First-principles data

Task: estimate the r²SCAN+D3(BJ) result for Ga6N5As (P31m, no. 157).
Answer: hole conductivity effective mass (directional harmonic mean) 0.403 m_0

Task: estimate the GAM result for Rb4BeAs2 (R-3m, no. 166).
Answer: hole conductivity effective mass (directional harmonic mean) 1.802 m_0

Task: estimate the PBEsol result for Ca2Zn3Se3TeS (Cm, no. 8).
Answer: hole conductivity effective mass (directional harmonic mean) 0.372 m_0, G_H 16.97 GPa, Hill-averaged Young's modulus 45.12 GPa, ν_VRH 0.329 and longitudinal sound speed in the polycrystalline material 3.849 km/s

Q: What does HSE06 give for Sn3Pb2SeTe4 (C2/m, no. 12)?
A: The hole conductivity effective mass (directional harmonic mean) is 0.069 m_0 and the mixing energy relative to Pb5SeTe4 and Sn5SeTe4 in the C2/m structure is 3.620 meV atom⁻¹.

Q: What does BLYP give for Al4InNPAs3 (Cm, no. 8)?
A: The hole conductivity effective mass (directional harmonic mean) is 0.386 m_0.

Task: estimate the PBEsol result for KTlS (P3m1, no. 156).
Answer: hole conductivity effective mass (directional harmonic mean) 1.049 m_0, G_H 8.57 GPa, Hill-averaged Young's modulus 22.18 GPa, elastic stiffness c11 31.05 GPa and elastic stiffness c12 10.52 GPa

Task: estimate the r²SCAN+D4 result for AgKH2 (R3m, no. 160).
Answer: hole conductivity effective mass (directional harmonic mean) 0.929 m_0

Q: What does r²SCAN give for Mg4ZnS5 (I-4m2)?
A: The hole conductivity effective mass (directional harmonic mean) is 0.822 m_0.

Task: estimate the revTPSS result for SrGaAs (P3m1, no. 156) (remark: doubtful: the gap is so narrow that the bands may be inverted).
Answer: hole conductivity effective mass (directional harmonic mean) 0.277 m_0

Task: estimate the rMGGAC result for In2SSe2 (R-3m, no. 166) (remark: doubtful).
Answer: hole conductivity effective mass (directional harmonic mean) 0.406 m_0

Task: estimate the GLLB-SC result for GaPSSe3 (P1, no. 1).
Answer: hole conductivity effective mass (directional harmonic mean) 0.779 m_0

Q: What does HSE06 give for MgCdZn2S4 (Cm, no. 8)?
A: The hole conductivity effective mass (directional harmonic mean) is 0.513 m_0, the G_H is 25.77 GPa, the Hill-averaged Young's modulus is 68.45 GPa, the ω_max(Γ) of the simulation cell is 350.3 1/cm, the mixing energy relative to CdZnS2 and MgZnS2 in the Cm structure is 1.040 meV atom⁻¹ and the ν_VRH is 0.328.

Q: What does r²SCAN+D3(BJ)-ATM give for ZnCd4S2Se3 (R3m)?
A: The hole conductivity effective mass (directional harmonic mean) is 0.315 m_0.

Task: estimate the LDA+U result for Mg2TiGeO6 (C2/m).
Answer: hole conductivity effective mass (directional harmonic mean) 1.002 m_0

Task: estimate the PBEsol result for Al3P2As (C222, no. 21).
Answer: hole conductivity effective mass (directional harmonic mean) 0.305 m_0, G_H 43.54 GPa, Hill-averaged Young's modulus 110.9 GPa, ν_VRH 0.274 and calculated Vickers hardness (empirical relation) 6.575 GPa

Task: estimate the PBEsol+D3(BJ) result for BaMgTe2 (R3m, no. 160).
Answer: hole conductivity effective mass (directional harmonic mean) 0.250 m_0, G_H 23.08 GPa, Hill-averaged Young's modulus 59.12 GPa, elastic stiffness c11 64.98 GPa and elastic stiffness c12 32.95 GPa